Simulation summary

## Co2Ag2Cu3 (C2/m)
DFT-PBEsol results
computed band gap: 0.00 eV

## (1 0 0) BaFe2Se4 surface (I4/m), 7.7 Å thick
DFT-r2SCAN results
computed band gap: 0.00 eV

## (1 1 0) Br5InTl4 surface (I4/m), 7.3 Å thick
DFT-HSE06 results
computed band gap: 3.05 eV

## AsCaLi (Pnma)
DFT-HSE06 results
computed band gap: 1.84 eV